DFT results

compound	symmetry	system	functional	result
Cd1 O16 Sb8 Zn3	P1	-	r2SCAN+rVV10	net magnetic moment 0.0 μB/atom
B1 Be2 Cu1 S4	P-42m	-	r2SCAN	theoretical band gap 1.8 eV
Pd5 Sb1 Zn5	P3m1	spin-orbit: if heavy	Ziman's formula (on r2SCAN's electron-phonon coupling, with PBEsol's spin-orbit correction)	rise of the phonon-limited resistivity with temperature at 300 K in r2SCAN, with any correction for spin-orbit coupling 0.348 % per K
Ag5CuO8	P-1	-	r2SCAN+U	volume 13 Å³/atom
Ca2 Nb2 O7	Cc	-	r2SCAN	net magnetic moment 0.0 μB/atom
Bi1 Li3 Mg1 Se1	R3m	-	HSE06	theoretical least direct gap 1.54 eV
La5 O2 Zn2	Ima2	-	r2SCAN+rVV10	bulk modulus 59 GPa
Fe3 Ni6 S8	R-3m	gap: HSE06, wavelength: 193, period: 100, width: 30, height: 150	Meep, on r2SCAN	wire-grid extinction ratio at 193 nm 28.3 dB; wire-grid transmittance at 193 nm 28 %